1. Ag2AuAsS4 in I-4, electrons: HSE06 + SOC Seebeck coefficient at 600 K (doping 1e+18 per cm³) -340 μV/K, Seebeck coefficient at 600 K (doping 1e+19 per cm³) -162 μV/K, Seebeck coefficient at 600 K (doping 1e+20 per cm³) -57 μV/K
2. Bi14Mo5O36 in C2, holes: HSE06 hybrid DFT (remark: The holes are so heavy that they may hop rather than move in bands, which the calculation assumes) Seebeck coefficient at 600 K (doping 1e+18 per cm³) 803 μV/K, Seebeck coefficient at 600 K (doping 1e+19 per cm³) 605 μV/K, Seebeck coefficient at 600 K (doping 1e+20 per cm³) 406 μV/K, Seebeck coefficient at 600 K (doping 1e+21 per cm³) 208 μV/K
3. Na$_{2}$AgSb in Cmcm, #63, conduction electrons: r²SCAN + SOC (remark: The undoped crystal's own electrons and holes change the coefficient by 10 μV/K or more up to 10¹⁸ per cm³ at 900 K, and the second set's often at heavier doping and lower temperature too. Those values hang on the gap, and on giving electrons and holes the same relaxation time. r2SCAN usually makes a gap too narrow. HSE06 gives these bands a gap of 0.99 eV) Seebeck coefficient at 600 K (doping 1e+18 per cm³) -552 μV/K, Seebeck coefficient at 600 K (doping 1e+19 per cm³) -357 μV/K, Seebeck coefficient at 600 K (doping 1e+20 per cm³) -181 μV/K, Seebeck coefficient at 600 K (doping 1e+21 per cm³) -60 μV/K
4. CsLaCdTe3 in Cmcm, electrons: r²SCAN + SOC Seebeck coefficient at 600 K (doping 1e+18 per cm³) -599 μV/K, Seebeck coefficient at 600 K (doping 1e+19 per cm³) -402 μV/K, Seebeck coefficient at 600 K (doping 1e+20 per cm³) -210 μV/K, Seebeck coefficient at 600 K (doping 1e+21 per cm³) -74 μV/K
5. SrGa$_{2}$Te$_{4}$ in Cccm, #66, conduction electrons: r²SCAN + SOC (remark: The undoped crystal's own electrons and holes change the coefficient by 10 μV/K or more up to 10¹⁸ per cm³ at 600 K and up to 10¹⁹ at 900 K, and the second set's often at heavier doping and lower temperature too. Those values hang on the gap, and on giving electrons and holes the same relaxation time. r2SCAN usually makes a gap too narrow. HSE06 gives these bands a gap of 0.85 eV) Seebeck coefficient at 600 K (doping 1e+18 per cm³) -386 μV/K, Seebeck coefficient at 600 K (doping 1e+19 per cm³) -211 μV/K, Seebeck coefficient at 600 K (doping 1e+20 per cm³) -69 μV/K
6. InAlN$_{2}$ in Pmc2$_{1}$, #26, p-type carriers: r²SCAN + SOC Seebeck coefficient at 600 K (doping 1e+18 per cm³) 665 μV/K, Seebeck coefficient at 600 K (doping 1e+19 per cm³) 467 μV/K, Seebeck coefficient at 600 K (doping 1e+20 per cm³) 274 μV/K, Seebeck coefficient at 600 K (doping 1e+21 per cm³) 120 μV/K
7. As$_{2}$Se$_{2}$S in R3m, #160, p-type carriers: HSE06 + SOC Seebeck coefficient at 600 K (doping 1e+18 per cm³) 690 μV/K, Seebeck coefficient at 600 K (doping 1e+19 per cm³) 492 μV/K, Seebeck coefficient at 600 K (doping 1e+20 per cm³) 297 μV/K, Seebeck coefficient at 600 K (doping 1e+21 per cm³) 118 μV/K
8. Hf3Ir5B2 in P4/mbm, electrons: HSE06 + SOC Seebeck coefficient at 600 K (doping 1e+18 per cm³) 0 μV/K, Seebeck coefficient at 600 K (doping 1e+19 per cm³) 0 μV/K, Seebeck coefficient at 600 K (doping 1e+20 per cm³) 0 μV/K, Seebeck coefficient at 600 K (doping 1e+21 per cm³) 1 μV/K